Calculated properties

HfPS [P4/nmm]
functional: MACE-MPA-0 (machine-learned potential)
bulk modulus: 101 GPa

Ti4ZnInP2 [P-6m2]
functional: PBEsol
bulk modulus: 108 GPa